When a free-standing (110) film of 8 cation layers cut from monoclinic (P21/c) ZrO2 (with 4 H2O taken up on each face per 39 Å² cell) is calculated with r2SCAN+rVV10 (remark: not checked against measurements), the mean bond length of OH bound to 3 cations (at the surface) is 2.27 Å, the mean Bader charge of OH bound to 3 cations (at the surface) is -0.71 e, the mean Bader charge of H2O bound to no cations (at the surface) is 0.00 e, the mean bond length of H2O bound to 1 cation (at the surface) is 2.23 Å and the mean Bader charge of H2O bound to 1 cation (at the surface) is -0.01 e.
We ran r2SCAN+rVV10 on an unsupported (110) nanosheet comprising 8 cationic layers of orthorhombic Pca21-Hf0.5Zr0.5O2 (polar c axis, layer-by-layer Hf/Zr ordering, 3 adsorbed H2O per face per 37 Å² surface unit cell) (remark: not checked against measurements) and found that its mean bond length of OH bound to 3 cations (at the surface) is 2.27 Å, its mean Bader charge of OH bound to 3 cations (at the surface) is -0.69 e, its mean bond length of H2O bound to 1 cation (at the surface) is 2.24 Å and its mean Bader charge of H2O bound to 1 cation (at the surface) is -0.02 e.
We ran r2SCAN+rVV10 on a free-standing (10-10) film of 12 cation layers cut from α (corundum, R-3c) Al2O3 (indexed on a 4.8 × 4.8 × 13.0 Å cell, with 6 H2O taken up on each face per 62 Å² cell) (remark: not checked against measurements) and found that its mean bond length of OH bound to 3 cations (at the surface) is 1.97 Å, its mean Bader charge of OH bound to 3 cations (at the surface) is -0.86 e, its mean bond length of H2O bound to 1 cation (at the surface) is 1.92 Å and its mean Bader charge of H2O bound to 1 cation (at the surface) is -0.07 e.
We ran r2SCAN+rVV10 on an unsupported (011) nanosheet comprising 8 cationic layers of orthorhombic Pca21-HfO2 (polarization along c, HCl adsorbed on both sides, 3 per side per 37 Å² surface cell) (remark: not checked against measurements; it may have no barrier to the lower form; only metastable) and found that its mean bond length of OH bound to 3 cations (at the polarization's positive face) is 2.22 Å, its mean Bader charge of OH bound to 3 cations (at the polarization's positive face) is -0.67 e, its mean bond length of H2O bound to 1 cation (at the polarization's positive face) is 2.13 Å and its mean Bader charge of H2O bound to 1 cation (at the polarization's positive face) is 0.00 e.